DFT results

At the GGA-PBEsol level, neutral calcium on the palladium site (site 2 of 3) in Ca2Pd4InSb3 (space group P-4m2) (calculated in a cell of 30 atoms) shows a DOS within ~0.4 eV of EF of 0.439 states/eV per atom. According to DFT-LDA, Nb substituting for Rh in PdRhSe3 (space group R-3) (1 in 6) has a DOS within ~0.4 eV of EF of 0.579 states/eV per atom.